Compound, Symmetry, Case, Theory, Remark, Result
SnGe2Si3N8, Pm, -, GGA-PBE, doubtful, directional harmonic mean hole mass ⟨1/mh*⟩⁻¹ 1.721 m0
SrCaTi₂O₆ (strontium calcium titanium oxide), Fm3̄m, -, GGA-PBEsol, -, bulk elastic modulus 188 GPa
VO₂(R), -, under biaxial strain of -2.4% in the (001) plane, GGA-PBE, -, magnetic moment 0.33 μ_B/atom
Ni2CuZn3, P4/mmm, +1% biaxial strain in the (110) plane, PET-OMat-S (machine-learned potential), -, "strain energy 1.408 meV/atom; average in-plane normal stress (+ tensile, − compressive) 1.777 GPa"